Bi2As2Se4TeS [#10] was studied in MS0 (remark: doubtful: it includes the strain energy of another functional's geometry), where its formation energy referenced to the R-3m phases of BiAsSe2Te and BiAsSe2S equals 11.20 meV/atom.